Simulation summary

| crystal | symmetry | case | functional | result |
|---|---|---|---|---|
| TlHfS$_{2}$F | P2$_{1}$/m | neutral Hf vacancy, 30-atom cell, from the pure elements | DFT-PBEsol | energy of formation 8.90 eV |
| CaAu$_{6}$Si$_{2}$ | P4/mmm | Pt atom occupying an Au lattice site (14-fold site), 1 in 24 | r²SCAN+SOC | electronic density of states near the Fermi level (within about 0.4 eV) 0.269 states/eV per atom |
| ordered Ca$_{2}$Al$_{0.5}$Ga$_{1.5}$O$_{5}$ | C2 | - | MACE-MPA-0+D3(BJ) (machine-learned potential) | V/N 12.0 Å³/atom |
| Ni$_{7}$Zn$_{3}$ (010) surface | C2/m | 5.4 Å film | DFT-PBEsol | workfunction 4.94 eV |